Computed values

Formula & Symmetry & System & Theory & Remark & Result \\
\hline
Cu & Fm$\bar{3}$m, cubic & pair of substitutional Ni and Cl atoms on the Cu sublattice, 108-site supercell, 2.24 Å apart, on lattice sites 2.53 Å apart, sharing 4 host neighbours & PBEsol on rescaled r2SCAN geometries & the same calculation in r2SCAN missed its lab check on indium's pairs in Cu and Ag & binding energy (positive for attraction) 0.027 eV \\
SnF$_{4}$ surface with (001) orientation & - & ligand transfer F* + Hhfac → hfac* + HF, which hands hfac to a top Sn atom (originally bonded to 6 F), 1.65 nm² cell & r2SCAN+rVV10 & - & oxygen-tin distance in the transition-state geometry, for the bond that forms 1.97 Å; hydrogen-fluorine distance in the transition-state geometry, for the bond that forms 1.01 Å; H-O separation at the saddle point (bond broken in the reaction) 1.38 Å; F-Sn separation at the saddle point (bond broken in the reaction) 2.86 Å; minimum possible magnitude of the TS imaginary frequency 22 cm^-1 \\
Si & Fd$\bar{3}$m, cubic & interstitial sodium atom at a 90° Shockley partial dislocation, Burgers vector 1/6⟨112⟩, line along ⟨110⟩, glide plane (111), core structure: glide set, with the double-period reconstruction, one defect per 15.4 Å of line & dielectric-dependent r2SCAN hybrid on r2SCAN geometries & the same calculation in r2SCAN missed its lab check & binding energy to the dislocation in charge state +1 (positive = attractive) 1.33 eV \\
Pt(111)/w-Al$_{0.67}$Sc$_{0.33}$N(0001)/Pt(111) capacitor in short circuit & - & 8 cation planes thick, ordered alloy with zigzag chains of the rarer cation, fcc Pt strained to fit the film, abrupt single-domain model, with W in place of the metal of the electrode's first plane at its top interface, polarized away from the top interface & r2SCAN+rVV10 & not checked against measurements & out-of-plane zero-field polarization of the structure at the film center, relative to the layered hexagonal phase 114.3 μC cm⁻²; electric flux density at the center of the film 118.9 μC cm⁻²; perpendicular strain ε$_{⊥}$ at the centre of the film, measured from bulk with the same in-plane lattice 1.1 %; mean out-of-plane polar cation–anion displacement δ$_{z}$ in the bulk crystal 0.50 Å \\
the reaction C2H5* + O* → C2H4* + OH* on Ir(100) & - & - & harmonic transition-state theory on rev-vdW-DF2 & this method missed its lab check on barriers; a lower path, on which other bonds change too, may exist & log10 of the forward reaction rate per site in s⁻¹ at unit coverages and 200 °C 5.8; log10 of the forward reaction rate per site in s⁻¹ at unit coverages and 300 °C 6.8; log10 of the forward reaction rate per site in s⁻¹ at unit coverages and 400 °C 7.6; log10 of the backward rate constant in site⁻¹ s⁻¹ at 300 °C and unit coverages 2.3 \\
MoO$_{2}$Br$_{2}$ + SiCl(CH$_{3}$)$_{3}$ → MoO$_{2}$BrCl + SiBr(CH$_{3}$)$_{3}$ (gas-phase ligand exchange) & - & - & PBE0-D3(BJ)//ωB97X-D3(BJ) & not checked against measurements & H(TS) − H(separated reactants) at 298 K on the singlet (S = 0) surface 99.8 kJ mol⁻¹ \\
thermal ALD of Ru on Ru(0001) from Ru(CH2CHCHCH2)(PhEt), then (CH3)2NNH2 & - & doses: 10 Pa for 2 s then 100 Pa for 10 s, with 5 s purges, PhEt: ethylbenzene & a mean-field microkinetic model on RPBE//rev-vdW-DF2 (worse than guessing on published processes) & this model missed its lab check; the precursor already loosens a ligand as it lands; the model has no sink for the precursor's carbon, so any that stays limits growth; no growth of Ru, with solid C favoured; that may be false, as this functional puts deposition too far uphill & net Ru GPC at 300 °C 0.032 atoms/nm² \\
Hf$_{0.5}$Zr$_{0.5}$O$_{2}$ (polar orthorhombic Pca2₁) doped with Ba on 3.12% of the cation sublattice and charge-balanced by vacancies on 1.56% of O sites & - & (111) film at -1% biaxial strain, one quasi-random Zr16Hf15BaO63 cell, uniform polarization reversal with the polar and spacer layers swapping roles & DFT-r2SCAN & the same calculation in r2SCAN+rVV10 missed its lab check; real films switch at far lower fields & E$_{c}$ (intrinsic, max. path slope, forward) 10.6 MV/cm; intrinsic coercive field for backward switching, from the steepest slope of the energy path 7.7 MV/cm \\
bilayer of H-MoSTe (S-Mo-Te from the bottom) on H-MoSTe (Te-Mo-S from the bottom) with its upper layer shifted 1/6 of the cell's long diagonal from AbA AbA stacking & - & sites lettered from the bottom, anions in capitals, AbA BcB is at 1/3 & r2SCAN+rVV10 & not checked against measurements & relative energy with respect to AbA BcB stacking 54.83 meV per unit cell; interlayer spacing d (between the facing atomic planes) 3.378 Å; potential step (top vacuum minus bottom vacuum) -13.3 mV \\
reaction HCOOH* → HCO* + OH* on Mo(110) precovered with 1.1 PhMe per nm² & - & 1.75 nm² cell & harmonic transition-state theory on optB88-vdW//rev-vdW-DF2 & the same calculation in rev-vdW-DF2 missed its lab check on clean surfaces' barriers; any barrier to entering the layer is left out & log10 of the unblocked reaction probability per gas-surface encounter at 300 °C (no blocking by the layer) 0.0 \\
amorphous In-Ga-Zn-O (In:Ga:Zn = 1:1:2) & - & O atom (bonded to 1 In and 2 Zn; 3.88 Å from the defect) at an O vacancy with one H 3.4 Å away (charge -1; as H on metal; the missing O was bonded to 1 Ga and 3 Zn; the metals nearest to the vacant site are Zn at 1.5 Å, Ga at 1.6 Å, Zn at 2.8 Å, Zn at 3.3 Å and Zn at 3.4 Å) & HSE06 on r2SCAN geometries & such values missed their lab check; a learned potential made the glass; metals trap two of the electrons, and in HSE06 such forms are almost never as stable as charge +1 & C_Q (e²qQ/h) of ¹⁷O 5.95 MHz \\
Al$_{7}$BN$_{8}$ & Cm, monoclinic & W incorporated on the B sublattice, an ordered alloy, with the pure elements as reservoirs & DFT-HSE06 & a hybrid suits this metal reservoir poorly; not checked against measurements & defect formation energy of the -1 charge state for E$_{F}$ at the valence band edge 7.37 eV \\
amorphous InGaO_x (In/Ga = 1/1) & - & Ga atom (bonded to 4 O; 2.71 Å from the defect) at an O vacancy holding one H (charge +1; as H on metal; the missing O was bonded to 3 In and 1 Ga; nearest metals In at 2.5 Å, In at 2.5 Å, In at 2.7 Å, Ga at 2.7 Å and In at 3.0 Å) & DFT-r2SCAN & such values missed their lab check; a learned potential made the glass; includes a lasting rearrangement of the glass & C_Q(⁷¹Ga) 12.4 MHz; quadrupolar asymmetry parameter η$_{Q}$ 0.45 \\
hexagonal La$_{2}$O$_{3}$ & - & Hf incorporated on the La sublattice adjacent to Y incorporated on the La sublattice, in its lowest form at each charge & DFT-HSE06 & the supercell may bias an open shell's anisotropy; its two charges lie on unlike sites or axes; a charge isn't stable at this strain; not checked against measurements & (+1/0) charge transition level above the VBM at +2% biaxial strain in the (001) plane 4.739 eV \\
InAl3As4 & P-43m & F on As's site, an ordered alloy & DFT-HSE06 & - & E(+2/0) - E$_{VBM}$ 0.65 eV; E$_{CBM}$ - E(+2/0) 1.51 eV \\
monoclinic Ga$_{2}$O$_{3}$ & - & Mg incorporated on the Ga sublattice adjacent to Zn incorporated on the Ga sublattice, in its lowest form at each charge & DFT-r2SCAN & the supercell may bias an open shell's anisotropy; not checked against measurements & algebraically smallest eigenvalue of P$_{ij}$, the elastic dipole tensor, in the -1 charge state with E$_{F}$ at the valence-band edge (positive if the crystal expands) 4.4 eV; median eigenvalue of P$_{ij}$ for q = -1 and E$_{F}$ = E$_{v}$ (positive = lattice expansion) 7.0 eV; maximum eigenvalue of the elastic dipole tensor P$_{ij}$ for q = -1 and E$_{F}$ = E$_{VBM}$ (positive = expansive) 8.4 eV \\
the aqueous cleavage of the Zn-Se bond of Zn(OH)(H2O)2-SeH (a cluster model of ZnSe) by HBr & - & 3 further explicit waters, etchant at 1 mol/L, its parts already together, a path on which the metal first binds the new group & LC-ωPBE-D3(BJ)/SMD//B3LYP-D4 & this method missed its lab check; the metal has fewer neighbors than in many solids, so may react far more easily than its film; the metal may hold too few waters; ωB97M-V's barriers on metals are below measured ones & Gibbs energy of activation at 25 °C taken as the largest increase from the reactants or any preceding minimum 56.6 kJ mol⁻¹; log10 of the Eyring rate constant per bond (s⁻¹) at 25 °C and 1 M preassociated etchant 2.9 \\
amorphous Ga-Zn oxide (Ga:Zn = 1:1) & - & O atom (bonded to 2 Ga and 2 Zn; to 2 Ga and 1 Zn without the defect; 2.53 Å from the defect) at an O vacancy (charge 0; the missing O was bonded to 2 Ga and 1 Zn; nearest metals Ga at 1.2 Å, Ga at 1.6 Å, Zn at 2.1 Å, Zn at 2.8 Å and Ga at 3.2 Å) & LAK on r2SCAN geometries & such values missed their lab check; a learned potential made the glass & C_Q (e²qQ/h) of ¹⁷O 2.78 MHz \\
Mo$_{3}$Al & Pm$\bar{3}$n, cubic & P interstitial defect, most stable site, P next to 3 Mo and 2 Al, host Mo displaced off the lattice sites, P taken from PH3 with release of H2 & r2SCAN+rVV10 on rescaled r2SCAN geometries & not checked against measurements & dissolution energy neglecting zero-point vibrations 4.23 eV; ZPE-corrected solution energy (ZPE from r2SCAN) 4.06 eV \\
dissociation of adsorbed SiHCl$_{3}$ into adsorbed SiHCl$_{2}$ and Cl on the F-covered, Si-terminated Mo$_{3}$Si(110) surface (14.8 F nm⁻²) & - & 1.35 nm² cell & rev-vdW-DF2 & the layer has a lower arrangement that the search missed; the barrier may be too high, as the path starts above the reactants' lowest state; the surface itself rearranges; counts from the reactant's rearranged layer; the top may be too high, as its layer is in a higher form than the reactant's; may include a further rebuilding of the surface; a lower path may have been missed & Cl–Si distance in the transition state, breaking bond 2.44 Å; absolute value of the transition-state imaginary frequency, frozen slab 57 cm^-1; Q$_{ads}$^TS (Bader, net) -0.14 e; zero-point energy correction to the forward activation energy -0.01 eV \\
amorphous In-Zn oxide (In:Zn = 1:5) & - & Zn atom (bonded to 3 O; to 4 O without the defect; 1.67 Å from the defect) at an O vacancy (charge 0; the missing O was bonded to 4 Zn; nearest metals Zn at 1.7 Å, Zn at 1.7 Å, Zn at 1.8 Å, Zn at 2.4 Å and Zn at 3.2 Å) & DFT-r2SCAN & such values missed their lab check; a learned potential made the glass & ⁶⁷Zn quadrupole coupling constant (C_Q) 12.9 MHz; quadrupolar asymmetry parameter η$_{Q}$ 0.65 \\
monolayer MoS2, with one top S in 16 missing & - & reaction ZnEt2 → ZnEt* + Et* (dissociative adsorption), 1.40 nm² cell & r2SCAN+rVV10 & - & ZPE shift of the forward reaction barrier, from the adsorbed state -0.04 eV; ΔE$_{ZPE}$ of the TS with respect to the separated reactants -0.04 eV; ZPE shift of the initial-state adsorption energy (before reaction) 0.00 eV \\
CH$_{3}$OH* → CH$_{3}$O* + H* on Cp-precovered Rh(111) (1.9 Cp/nm²) & - & 1.57 nm² cell & harmonic transition-state theory on r2SCAN+rVV10//rev-vdW-DF2 & the same calculation in rev-vdW-DF2 missed its lab check on clean surfaces' barriers; any barrier to entering the layer is left out; the slab's lower magnetic state isn't used & log10 of the unblocked reaction probability per gas-surface encounter at 300 °C (no blocking by the layer) -2.4 \\
IrSi & Pnma, orthorhombic & free-standing wire, 0.81 nm across and running along [100],, 20 atoms per repeat, as Ir10Si10, 300 K, current along the wire & PBEsol + non-self-consistent spin-orbit coupling on rescaled r2SCAN geometries & not checked against measurements; partly reconstructed from the ideal cut & ballistic conductance G$_{b}$ 1.35 G₀; ballistic conductance per unit cross-sectional area 0.206 ×10¹⁵ S/m²; Sharvin conductance per unit area relative to the bulk value 1.07; fraction of bulk conductivity at the same constant scattering time 0.947 \\